crystal, space group, method, result, expt.
ReS2O9Cl, "P-1, No. 2", r2SCAN+rVV10, distance to the convex hull 0.0 meV atom⁻¹; crystal binding energy relative to isolated atoms 4.49 eV per atom; calculated density 3.72 g/cm^3; formation energy E_f calculated with spin–orbit coupling (SOC) -1.316 eV per atom, -
SrLaNiO4, Cmcm, r2SCAN+U, ΔEf -2.66 eV per atom, -
Ba4CaTi5O15, "P4/mmm, No. 123", r2SCAN shifted to the HSE06 gap, refractive index n (λ → ∞) 2.29; clamped-ion dielectric permittivity ε(∞) 5.26; index of refraction at 589 nm 2.39; birefringence in the long-wavelength limit 0.004; Δn(589 nm) 0.005; Abbe's number 16, -
YScInAl, "P4mm, No. 99", r²SCAN, g(EF) 0.45 per eV per atom, -
Hf5Al3C, "P63/mcm, No. 193", r²SCAN, R at λ = 450 nm 50 %; R at λ = 550 nm 49 %; R at λ = 633 nm 56 %; R at λ = 650 nm 56 %, -
C30H34, P-1, r2SCAN+rVV10, first-order pressure coefficient of the electronic gap -215 meV/GPa; calculated volume deformation potential of the band gap aV 1.99 eV; calculated dE_g^dir/d ln V 1.99 eV; hydrostatic bulk modulus 9.2 GPa, -
Ba2AuAl3, "Fmmm, No. 69", r²SCAN, R at λ = 450 nm 37 %; R at λ = 550 nm 40 %; R at λ = 633 nm 61 %; R at λ = 650 nm 63 %, -
Li3YS3, R-3, r²SCAN, hole effective mass mh* in the (001) plane 2.3 mₑ; hole effective mass along the c axis 0.43 mₑ, -
KCu2HfBr8, "P-1, No. 2", HSE06, calculated band gap 0.93 eV, -
Hf2Ni4AlSi3, "P-4m2, No. 115", r²SCAN, R at λ = 450 nm 43 %; R at λ = 550 nm 45 %; R at λ = 633 nm 43 %; R at λ = 650 nm 44 %, -
K2Ru(SO4)2·6H2O, "P21/c, No. 14", r2SCAN + spin-orbit coupling, valence-band spin splitting 0.00 meV; linear spin-splitting coefficient for holes 0.00 eV Å; conduction-band spin splitting Δc 0.00 meV; spin-splitting strength α in the conduction band 0.00 eV Å, -
Rh4GaGe3, R3, r²SCAN, bare conduction-electron plasma energy Ep 2.94 eV; ħω of the lowest plasmon 19.18 eV; opaque-surface solar absorptance α_sol 52 %; T_lum (film thickness 10 nm) 18 %; hyperbolic window width 0.00 eV; mean imaginary part of the interband dielectric function from 800 to 2500 nm 19, -
manganese(III) fluoride, "Pbam, No. 55", r2SCAN+U, magnetic moment on the manganese atom 3.31 Bohr magnetons, "MnF3 (monoclinic, C2/c): ordered moment 4 μB (for Mn, 4.2 K)"
La2Au4Al3Ge, P-4m2, r²SCAN, maximum ρλ over the transport axes 26.6 ×10⁻¹⁶ Ω m², -
Y6Rh5Ir, "Cmmm, No. 65", r²SCAN, g(EF) 0.38 per eV per atom, -
Sr2Co(CO3)F5, P21/c, r2SCAN+U, mean atomic volume 12.8 Å^3/atom, -